Computed values

compound & symmetry & system & method & remark & ΔHf [eV atom⁻¹] & experimental value \\
\hline
ordered GaTe₀.₅Se₀.₅ & R3m & atomically thin sheet, 1L & PBE+D3 & doubtful: it includes the strain energy of another functional's geometry & -0.39 & - \\
pyrochlore Bi₂Sn₂O₇ & Fd3̄m & - & SevenNet-l3i5+D3(BJ) (machine-learned potential) & - & -1.59 & - \\
KNaTiO₃ & C2/c & - & DFT-LDA & doubtful: it includes the strain energy of another functional's geometry & -2.71 & - \\
CaC2-II & C2/c & - & DFT (PBE) & doubtful: it includes the strain energy of another functional's geometry & -0.07 & CaC2 (C11, I4/mmm): formation enthalpy = -59.8 kJ/mol (298 K) \\
ordered In₀.₅Ga₀.₅AlO₃ & Pm & - & MACE-MPA-0 (machine-learned potential) & - & -2.42 & - \\
ordered SrBr₀.₅ClI₀.₅ & P6̄m2 & - & PET-OMAD-S (machine-learned potential) & - & -2.09 & - \\
ordered Cd₂Sn₀.₅Si₀.₅O₄ & F4̄3m & - & DFT (PBE) & doubtful: it includes the strain energy of another functional's geometry & -1.43 & - \\
Pb3HgSeTe3 & Amm2 & - & DFT (PBE) & - & -0.38 & - \\